Simulation summary

According to GGA-PBEsol, TaZr3CN3 (#25) has an electron-phonon resistivity at 300 K of 21.1 μΩ·cm.
According to HSE, Li2TlPBr6 (R-3) (remark: without LO-TO splitting) has a top zone-centre optical mode of 332 1/cm.
According to r²SCAN, RbMgInBr6 (P312) (on the lattice of RbCdInBr6) has a ⟨dNN⟩ of 2.795 Å and a mean Mg-site bond distance (CN = 6) of 2.706 Å.
At the GGA-PBEsol level, KTlCu2Br4 (#23) shows a bulk modulus K of 13 GPa.
According to r²SCAN, Ti3MoCu2 (#164) has a ρph(300 K) in the ab plane of 43.32 μΩ·cm, an e-ph resistivity at 300 K (I ∥ c) of 44.61 μΩ·cm, an electron-phonon coupling strength λ of 0.525 and an electronic mean free path at T = 300 K of 2.548 nm.
According to SCAN+rVV10, CoNbO3 (R-3) (remark: not the ground state; doubtful: it includes the strain energy of another functional's geometry) has a formation energy from the elements of -2.24 eV atom⁻¹.
According to GGA-PBEsol, Zn4OS3 (Pmn21) has a low-frequency dielectric constant of 9.6.
At the r2SCAN+SOC level, Ta2MoN3 (#155) (uniaxial strain ε = +1% along [0001]) shows a volume of 10.6 Å^3/atom.
At the GGA-PBEsol level, Ti2NiAg (P4mm) shows a lowest Γ-point phonon frequency excluding acoustic modes (imaginary reported as negative) of 143.0 1/cm.
According to GW (G0W0 from HSE06), MgBe2ZnS4 (#111) (+2% biaxial (001) strain at constant perpendicular cell length) has a calculated minimum vertical band gap of 5.018 eV.
At the GGA-PBEsol level, Rb3SeO4F (#215) shows a Poisson's ratio from the Hill-averaged bulk and shear moduli of 0.299, a vL (polycrystal) of 3.544 km s⁻¹, a S-wave velocity of the polycrystalline material of 1.898 km s⁻¹ and an elastic-constant Debye temperature TD of 228.6 K.
At the r2SCAN+rVV10 level, ZrTi3S7Se (#156) (lattice fixed to that of ZrSn3S7Se) (remark: without LO-TO splitting) shows a top zone-centre optical mode of 343 1/cm.
At the HSE level, Hf4Ge4Se3S (#107) shows a formation energy from the elements of -1.09 eV atom⁻¹.
At the GGA-PBEsol level, Ta3Nb4 (I4/mmm) (-0.8% biaxial strain in the (001) plane) shows a calculated band gap of 0.00 eV.
According to r²SCAN, SnGeSi2O8 (Immm) (remark: without LO-TO splitting) has a top zone-centre optical mode of 913 1/cm.
At the GGA-PBEsol level, ScIr2Pb (Fm-3m) shows a formation energy from the elements of -0.24 eV atom⁻¹.